{"formula": "SnCuLaTeSe2", "sg": "Cmcm, no. 63", "xc": "r²SCAN+rVV10 shifted to the HSE06 gap", "long-wavelength limit of the optical refractive index n∞": 3.29, "optical permittivity ε_opt": 10.8, "589 nm refractive index": 4.32, "long-wavelength Δn": 0.427, "Δn(589 nm)": 1.024, "direct absorption onset at α = 1 μm⁻¹ [eV]": 1.94}
{"formula": "K2UHfN4", "sg": "P2/m", "xc": "r²SCAN shifted to the HSE06 gap", "long-wavelength limit of the optical refractive index n∞": 2.47, "optical permittivity ε_opt": 6.09, "589 nm refractive index": 2.66, "long-wavelength Δn": 0.537, "Δn(589 nm)": 0.698, "direct absorption onset at α = 1 μm⁻¹ [eV]": 2.73}
{"formula": "ordered Sr0.5Ca0.5CuO2", "sg": "I4/mmm, no. 139", "xc": "r²SCAN shifted to the HSE06 gap", "long-wavelength limit of the optical refractive index n∞": 2.47, "optical permittivity ε_opt": 6.09, "589 nm refractive index": 2.79, "long-wavelength Δn": 0.766, "Δn(589 nm)": 1.145, "direct absorption onset at α = 1 μm⁻¹ [eV]": 3.08}
{"formula": "C5NCl5", "sg": "Pc, no. 7", "xc": "r²SCAN+rVV10 shifted to the HSE06 gap", "long-wavelength limit of the optical refractive index n∞": 1.87, "optical permittivity ε_opt": 3.51, "589 nm refractive index": 1.93, "long-wavelength Δn": 0.297, "Δn(589 nm)": 0.335, "Abbe number": 21}
{"formula": "C7H2Br2FN", "sg": "P21/c, no. 14", "xc": "r²SCAN+rVV10 shifted to the HSE06 gap", "long-wavelength limit of the optical refractive index n∞": 1.86, "optical permittivity ε_opt": 3.47, "589 nm refractive index": 1.92, "long-wavelength Δn": 0.511, "Δn(589 nm)": 0.578, "Abbe number": 19}
{"formula": "GaTl3Na2Br6", "sg": "C2/m, no. 12", "xc": "r²SCAN+rVV10 shifted to the HSE06 gap", "long-wavelength limit of the optical refractive index n∞": 2.12, "optical permittivity ε_opt": 4.48, "589 nm refractive index": 2.24, "long-wavelength Δn": 0.043, "Δn(589 nm)": 0.052, "direct absorption onset at α = 1 μm⁻¹ [eV]": 2.75}
{"formula": "C21H16O", "sg": "P-1", "xc": "r²SCAN+rVV10 shifted to the HSE06 gap", "long-wavelength limit of the optical refractive index n∞": 1.88, "optical permittivity ε_opt": 3.55, "589 nm refractive index": 1.98, "long-wavelength Δn": 0.444, "Δn(589 nm)": 0.572, "Abbe number": 11}
{"formula": "U(C2O4)2·2H2O", "sg": "C2/c, no. 15", "xc": "r²SCAN+rVV10 shifted to the HSE06 gap", "long-wavelength limit of the optical refractive index n∞": 1.68, "optical permittivity ε_opt": 2.83, "589 nm refractive index": 1.71, "long-wavelength Δn": 0.174, "Δn(589 nm)": 0.191, "Abbe number": 33}
{"formula": "Cs3BAs2", "sg": "C2/c, no. 15", "xc": "r²SCAN+rVV10 shifted to the HSE06 gap", "long-wavelength limit of the optical refractive index n∞": 2.24, "optical permittivity ε_opt": 5.00, "589 nm refractive index": 2.56, "long-wavelength Δn": 0.566, "Δn(589 nm)": 1.018, "direct absorption onset at α = 1 μm⁻¹ [eV]": 2.40}
{"formula": "CaOHAt", "sg": "C2/m, no. 12", "xc": "r²SCAN shifted to the HSE06 gap", "long-wavelength limit of the optical refractive index n∞": 1.97, "optical permittivity ε_opt": 3.89, "589 nm refractive index": 2.04, "long-wavelength Δn": 0.040, "Δn(589 nm)": 0.045, "Abbe number": 20}
{"formula": "MgNa2Te2", "sg": "Ibam, no. 72", "xc": "r²SCAN+rVV10 shifted to the HSE06 gap", "long-wavelength limit of the optical refractive index n∞": 2.23, "optical permittivity ε_opt": 4.98, "589 nm refractive index": 2.39, "long-wavelength Δn": 0.046, "Δn(589 nm)": 0.059, "Abbe number": 10}
{"formula": "CuK4Ge2O7", "sg": "P-1, no. 2", "xc": "r²SCAN shifted to the HSE06 gap", "long-wavelength limit of the optical refractive index n∞": 1.59, "optical permittivity ε_opt": 2.53, "589 nm refractive index": 1.61, "long-wavelength Δn": 0.086, "Δn(589 nm)": 0.096, "Abbe number": 43}
{"formula": "FrCmPo2", "sg": "R-3m, no. 166", "xc": "r²SCAN+rVV10 shifted to the HSE06 gap", "long-wavelength limit of the optical refractive index n∞": 2.71, "optical permittivity ε_opt": 7.37, "589 nm refractive index": 3.33, "long-wavelength Δn": 0.162, "Δn(589 nm)": 0.404, "direct absorption onset at α = 1 μm⁻¹ [eV]": 1.88}
{"formula": "K3CrPu2Te6", "sg": "C2/m", "xc": "r²SCAN+rVV10 shifted to the HSE06 gap", "long-wavelength limit of the optical refractive index n∞": 2.72, "optical permittivity ε_opt": 7.37, "589 nm refractive index": 2.72, "long-wavelength Δn": 0.467, "Δn(589 nm)": 0.362, "direct absorption onset at α = 1 μm⁻¹ [eV]": 1.06}
{"formula": "Ca3PbS4", "sg": "Pmmm", "xc": "r²SCAN shifted to the HSE06 gap", "long-wavelength limit of the optical refractive index n∞": 2.47, "optical permittivity ε_opt": 6.09, "589 nm refractive index": 2.68, "long-wavelength Δn": 0.204, "Δn(589 nm)": 0.396, "Abbe number": 7.3}
{"formula": "Cu2BaSe2", "sg": "I4/mmm, no. 139", "xc": "r²SCAN shifted to the HSE06 gap", "long-wavelength limit of the optical refractive index n∞": 2.92, "optical permittivity ε_opt": 8.54, "589 nm refractive index": 3.26, "long-wavelength Δn": 0.015, "Δn(589 nm)": 0.661, "direct absorption onset at α = 1 μm⁻¹ [eV]": 1.24}
{"formula": "CaMoO3", "sg": "P21/c", "xc": "r²SCAN+U shifted to the HSE06 gap", "long-wavelength limit of the optical refractive index n∞": 2.49, "optical permittivity ε_opt": 6.19, "long-wavelength Δn": 0.359, "Δn(589 nm)": 0.580, "direct absorption onset at α = 1 μm⁻¹ [eV]": 1.64, "calculated offset of the absorption onset above the band gap [eV]": 0.26}
{"formula": "Ga11LaSr2O20", "sg": "Cm, no. 8", "xc": "r²SCAN shifted to the HSE06 gap", "long-wavelength limit of the optical refractive index n∞": 1.81, "optical permittivity ε_opt": 3.28, "589 nm refractive index": 1.84, "long-wavelength Δn": 0.033, "Δn(589 nm)": 0.034, "Abbe number": 43}
{"formula": "NaLiPaSe3", "sg": "P21/m", "xc": "r²SCAN+rVV10 shifted to the HSE06 gap", "long-wavelength limit of the optical refractive index n∞": 2.32, "optical permittivity ε_opt": 5.38, "589 nm refractive index": 2.55, "long-wavelength Δn": 0.137, "Δn(589 nm)": 0.257, "direct absorption onset at α = 1 μm⁻¹ [eV]": 2.13}
{"formula": "BiBaLiCl6", "sg": "P312, no. 149", "xc": "r²SCAN shifted to the HSE06 gap+SOC", "long-wavelength limit of the optical refractive index n∞": 1.88, "optical permittivity ε_opt": 3.54, "589 nm refractive index": 1.95, "long-wavelength Δn": 0.024, "Δn(589 nm)": 0.028, "Abbe number": 16}
{"formula": "SrCa3Se4", "sg": "P4/mmm", "xc": "r²SCAN+rVV10 shifted to the HSE06 gap", "long-wavelength limit of the optical refractive index n∞": 2.23, "optical permittivity ε_opt": 4.97, "589 nm refractive index": 2.34, "long-wavelength Δn": 0.002, "Δn(589 nm)": 0.003, "Abbe number": 15}
{"formula": "HfCaLi2Cl8", "sg": "P-1, no. 2", "xc": "r²SCAN+rVV10 shifted to the HSE06 gap", "long-wavelength limit of the optical refractive index n∞": 1.74, "optical permittivity ε_opt": 3.04, "589 nm refractive index": 1.77, "long-wavelength Δn": 0.045, "Δn(589 nm)": 0.051, "Abbe number": 35}
{"formula": "BiS2", "sg": "C2/m", "xc": "r²SCAN+rVV10 shifted to the HSE06 gap", "long-wavelength limit of the optical refractive index n∞": 3.41, "optical permittivity ε_opt": 11.6, "589 nm refractive index": 4.39, "long-wavelength Δn": 0.456, "Δn(589 nm)": 1.048, "direct absorption onset at α = 1 μm⁻¹ [eV]": 1.92}
{"formula": "LiScBr4", "sg": "P2/m", "xc": "r²SCAN+rVV10 shifted to the HSE06 gap", "long-wavelength limit of the optical refractive index n∞": 1.95, "optical permittivity ε_opt": 3.81, "589 nm refractive index": 2.01, "long-wavelength Δn": 0.090, "Δn(589 nm)": 0.108, "Abbe number": 21}
{"formula": "Ti2BiLiO6", "sg": "R3, no. 146", "xc": "r²SCAN shifted to the HSE06 gap+SOC", "long-wavelength limit of the optical refractive index n∞": 2.39, "optical permittivity ε_opt": 5.71, "589 nm refractive index": 2.50, "long-wavelength Δn": 0.153, "Δn(589 nm)": 0.177, "Abbe number": 17}
{"formula": "HoScO2Se", "sg": "P21/m", "xc": "r²SCAN shifted to the HSE06 gap", "long-wavelength limit of the optical refractive index n∞": 2.28, "optical permittivity ε_opt": 5.22, "589 nm refractive index": 2.38, "long-wavelength Δn": 0.142, "Δn(589 nm)": 0.175, "Abbe number": 18}
{"formula": "Fe2(SeO4)3", "sg": "R-3", "xc": "r²SCAN+U shifted to the HSE06 gap", "long-wavelength limit of the optical refractive index n∞": 1.83, "optical permittivity ε_opt": 3.33, "589 nm refractive index": 1.88, "long-wavelength Δn": 0.001, "Δn(589 nm)": 0.001, "Abbe number": 21}
{"formula": "SnMgAg2S4", "sg": "I-4, no. 82", "xc": "r²SCAN shifted to the HSE06 gap", "long-wavelength limit of the optical refractive index n∞": 2.37, "optical permittivity ε_opt": 5.62, "589 nm refractive index": 2.66, "long-wavelength Δn": 0.027, "Δn(589 nm)": 0.049, "direct absorption onset at α = 1 μm⁻¹ [eV]": 2.03}
{"formula": "ordered Cs0.5Rb0.5AgBr2", "sg": "P4/mmm, no. 123", "xc": "r²SCAN+rVV10 shifted to the HSE06 gap", "long-wavelength limit of the optical refractive index n∞": 1.89, "optical permittivity ε_opt": 3.58, "589 nm refractive index": 1.97, "long-wavelength Δn": 0.149, "Δn(589 nm)": 0.185, "direct absorption onset at α = 1 μm⁻¹ [eV]": 3.27}
{"formula": "Bi2B8O15", "sg": "P21", "xc": "r²SCAN shifted to the HSE06 gap+SOC", "long-wavelength limit of the optical refractive index n∞": 1.73, "optical permittivity ε_opt": 2.99, "589 nm refractive index": 1.76, "long-wavelength Δn": 0.084, "Δn(589 nm)": 0.091, "Abbe number": 38}
{"formula": "PdCa2SrO5", "sg": "Immm, no. 71", "xc": "r²SCAN shifted to the HSE06 gap", "long-wavelength limit of the optical refractive index n∞": 2.28, "optical permittivity ε_opt": 5.20, "589 nm refractive index": 2.48, "long-wavelength Δn": 0.110, "Δn(589 nm)": 0.503, "direct absorption onset at α = 1 μm⁻¹ [eV]": 1.79}
{"formula": "C15H15NO4", "sg": "P-1, no. 2", "xc": "r²SCAN+rVV10 shifted to the HSE06 gap", "long-wavelength limit of the optical refractive index n∞": 1.78, "optical permittivity ε_opt": 3.17, "589 nm refractive index": 1.85, "long-wavelength Δn": 0.292, "Δn(589 nm)": 0.344, "direct absorption onset at α = 1 μm⁻¹ [eV]": 2.98}